First-principles data

ωB97X-D3(BJ) run on gaseous InMeBr⁺, singlet, cation of: bromo(methyl)indium finished: zero-point vibrational energy = 1.012 eV, min. harmonic vib. freq. = 100 cm-1, highest vibrational frequency in the harmonic approximation = 3201 cm-1
ωB97X-D3(BJ) run on gaseous ZnEt(CF3), name: ethyl(trifluoromethyl)zinc finished: zero-point vibrational energy = 2.132 eV
ωB97X-D3(BJ) run on gaseous SiBr4⁺, doublet, cation of: silicon tetrabromide finished: zero-point vibrational energy = 0.144 eV, min. harmonic vib. freq. = 74 cm-1, highest vibrational frequency in the harmonic approximation = 595 cm-1
ωB97X-D3(BJ) run on gaseous TaCl3(NMe2)⁻, singlet, anion of: trichloro(dimethylamido)tantalum (remark: a ground state's spin is unsure) finished: zero-point vibrational energy = 2.302 eV
ωB97X-D3(BJ) run on gaseous Zn(NHtBu)2⁺, doublet, cation of: bis(tert-butylamido)zinc finished: zero-point vibrational energy = 7.520 eV
ωB97X-D3(BJ) run on gaseous Ga(O)Me⁻, doublet, anion of: methyloxogallium finished: zero-point vibrational energy = 0.998 eV, min. harmonic vib. freq. = 77 cm-1, highest vibrational frequency in the harmonic approximation = 3118 cm-1
ωB97X-D3(BJ) run on gaseous W(CO)5(PH3)⁺, doublet, cation of: pentacarbonyl(phosphine)tungsten finished: zero-point vibrational energy = 1.872 eV
ωB97X-D3(BJ) run on gaseous ZrClBr⁻, doublet, anion of: bromochlorozirconium (remark: a ground state's spin is unsure) finished: zero-point vibrational energy = 0.040 eV
ωB97X-D3(BJ) run on gaseous Si(O)Me2⁺, doublet, cation of: dimethyloxosilicon finished: zero-point vibrational energy = 2.065 eV
ωB97X-D3(BJ) run on gaseous InH(NEt2)⁺, singlet, cation of: (diethylamido)hydridoindium finished: zero-point vibrational energy = 3.968 eV
ωB97X-D3(BJ) run on gaseous InEt3⁺, doublet, cation of: triethylindium finished: zero-point vibrational energy = 5.267 eV
ωB97X-D3(BJ) run on gaseous SnFBr3⁺, doublet, cation of: tribromofluorotin finished: zero-point vibrational energy = 0.124 eV, min. harmonic vib. freq. = 55 cm-1, highest vibrational frequency in the harmonic approximation = 702 cm-1
ωB97X-D3(BJ) run on gaseous InMe2(dmp)⁺, doublet, cation of: (3-dimethylaminopropyl)dimethylindium (DADI) finished: zero-point vibrational energy = 6.533 eV
ωB97X-D3(BJ) run on gaseous WF2Cl2⁻, doublet, anion of: dichlorodifluorotungsten finished: zero-point vibrational energy = 0.169 eV, min. harmonic vib. freq. = 81 cm-1, highest vibrational frequency in the harmonic approximation = 669 cm-1
ωB97X-D3(BJ) run on gaseous ReH4, name: rhenium tetrahydride finished: zero-point vibrational energy = 0.725 eV, min. harmonic vib. freq. = 424 cm-1, highest vibrational frequency in the harmonic approximation = 2186 cm-1
ωB97X-D3(BJ) run on gaseous SiH2(CO), name: carbonyldihydridosilicon finished: zero-point vibrational energy = 0.611 eV, min. harmonic vib. freq. = 277 cm-1, highest vibrational frequency in the harmonic approximation = 2184 cm-1